At the PW6B95-D3(BJ)//ωB97X-D3(BJ) level, the product complex (PC) for Ni(CH2CHCH2)2 + HBr → Ni(CH2CHCH2)Br + CH3CHCH2 (protolysis, gas phase) (singlet spin state) (remark: not checked against measurements) shows an enthalpy change from the free reactants at 298 K of -125.2 kJ/mol.

At the r2SCAN level, indium arsenide (InAs) [#216] (compressive loading in the [110] direction, uniaxial stress state) shows a compressive Cauchy stress at a compressive strain of 12% of 11.7 GPa.